Computed values

Crystal; Symmetry; Theory; Result
Pd₄Ti₂HfSb₄; No. 121; DFT-r2SCAN; "1D u_rms(Hf) at 0 K 0.030 Å; 1D u_rms(Ti) at 0 K 0.043 Å; 1D u_rms(Pd) at 0 K 0.036 Å; 1D u_rms(Sb) at 0 K 0.035 Å"
Sc₄GeSe₃; No. 139; DFT-r2SCAN; "1D u_rms(Sc) at 0 K 0.048 Å; 1D u_rms(Ge) at 0 K 0.039 Å; 1D u_rms(Se) at 0 K 0.040 Å"
Rb2Zn3S4; Ibam; DFT-r2SCAN; "1D u_rms(Rb) at 0 K 0.056 Å; 1D u_rms(Zn) at 0 K 0.049 Å; 1D u_rms(S) at 0 K 0.055 Å"
CrNbSi; No. 189; DFT-r2SCAN; "1D u_rms(Nb) at 0 K 0.033 Å; 1D u_rms(Cr) at 0 K 0.040 Å; 1D u_rms(Si) at 0 K 0.045 Å"
Sr₂Ba₂As₂O; No. 139; r2SCAN+rVV10; "1D u_rms(Ba) at 0 K 0.043 Å; 1D u_rms(Sr) at 0 K 0.044 Å; 1D u_rms(As) at 0 K 0.046 Å; 1D u_rms(O) at 0 K 0.067 Å"
Ru₃Ca₂O₈; No. 12; DFT-r2SCAN; "1D u_rms(Ca) at 0 K 0.047 Å; 1D u_rms(Ru) at 0 K 0.033 Å; 1D u_rms(O) at 0 K 0.055 Å"
SnGeVO₆; No. 102; r2SCAN+U; "1D u_rms(Sn) at 0 K 0.029 Å; 1D u_rms(Ge) at 0 K 0.033 Å; 1D u_rms(V) at 0 K 0.036 Å; 1D u_rms(O) at 0 K 0.051 Å"
CoMgCaF₆; No. 163; r2SCAN+U; "1D u_rms(Ca) at 0 K 0.048 Å; 1D u_rms(Mg) at 0 K 0.051 Å; 1D u_rms(Co) at 0 K 0.043 Å; 1D u_rms(F) at 0 K 0.063 Å"
PdNi₃Si₄; No. 11; DFT-r2SCAN; "1D u_rms(Ni) at 0 K 0.040 Å; 1D u_rms(Pd) at 0 K 0.034 Å; 1D u_rms(Si) at 0 K 0.048 Å"
Mg₅CuO₆; No. 12; DFT-r2SCAN; "1D u_rms(Cu) at 0 K 0.038 Å; 1D u_rms(Mg) at 0 K 0.048 Å; 1D u_rms(O) at 0 K 0.052 Å"
InF₂; No. 12; DFT-r2SCAN; "1D u_rms(In) at 0 K 0.042 Å; 1D u_rms(F) at 0 K 0.066 Å"
LiGeTaO₅; No. 14; DFT-r2SCAN; "1D u_rms(Li) at 0 K 0.090 Å; 1D u_rms(Ge) at 0 K 0.035 Å; 1D u_rms(Ta) at 0 K 0.028 Å; 1D u_rms(O) at 0 K 0.058 Å"